{"formula": "CeFeGe3", "sg": "I4mm", "xc": "LDA (VWN)", "remark": "doubtful: the average over energy may be far from the value at the Fermi level itself, and can even change the other way", "electronic DOS in a window of about ±0.2 eV centered on the Fermi energy [states/eV per atom]": 1.194}
{"formula": "CaMg₃", "sg": "No. 194", "xc": "revTPSS", "electronic DOS in a window of about ±0.2 eV centered on the Fermi energy [states/eV per atom]": 0.550}
{"formula": "L12 Au₃Cu", "case": "under biaxial strain of +1% in the (110) plane", "xc": "hybrid DFT (HSE06)", "remark": "doubtful: the k-mesh, or the interpolation on it, may be too coarse", "electronic DOS in a window of about ±0.2 eV centered on the Fermi energy [states/eV per atom]": 0.278, "average vF [10⁵ m/s]": 9.912}
{"formula": "CrB-type zirconium monosilicide", "case": "+1.2% strain applied along the [010] axis", "xc": "DFT-PBEsol", "electronic DOS in a window of about ±0.2 eV centered on the Fermi energy [states/eV per atom]": 0.281, "average vF [10⁵ m/s]": 5.031, "total energy per atom referenced to zero strain [meV/atom]": 2.398, "σ_uniaxial (tensile > 0) [GPa]": 3.690}
{"formula": "In2GaTe2Se", "sg": "P-3m1", "case": "+1.5% biaxial strain in the (11-20) plane", "xc": "HSEsol", "remark": "doubtful", "electronic DOS in a window of about ±0.2 eV centered on the Fermi energy [states/eV per atom]": 0.412}
{"formula": "AuInSc₂", "sg": "No. 123", "xc": "hybrid DFT (HSE06)", "electronic DOS in a window of about ±0.2 eV centered on the Fermi energy [states/eV per atom]": 0.394}
{"formula": "AlMg₂Ti", "sg": "No. 123", "xc": "DFT (LDA)", "electronic DOS in a window of about ±0.2 eV centered on the Fermi energy [states/eV per atom]": 0.536, "average vF [10⁵ m/s]": 3.980}
{"formula": "BiGa₄P₃", "sg": "No. 160", "xc": "hybrid DFT (HSE06)", "electronic DOS in a window of about ±0.2 eV centered on the Fermi energy [states/eV per atom]": 0.060}